Computed values

wurtzite gallium mononitride (space group P63mc), Fe interstitial (Fe_i), charge +1, spin 3/2, about C3v symmetry, nucleus: Ga with 4 N at 1.94 to 1.95 Å, 3.83 Å from the atom with the most spin, mean of 3 alike by DD-PBE0 on HSE06 geometries → ⁶⁹Ga quadrupolar coupling constant CQ -3.81 MHz, spin density integrated over the atom's Voronoi cell 0.002 electrons
β-gallia (space group C2/m), F replacing O paired with N replacing O (F_O–N_O), charge +1, spin 1/2, on the O site with 3 Ga at a mean 1.91 Å and the O site with 3 Ga at a mean 1.87 Å, about C1 symmetry, nucleus: Ga with 1 N at 1.93 Å and 4 O at 1.94 to 2.08 Å, 1.93 Å from the atom with the most spin by PBEsol on HSE06 geometries (remark: the sign means little, as η is near 1) → ⁶⁹Ga quadrupolar coupling constant CQ -37.0 MHz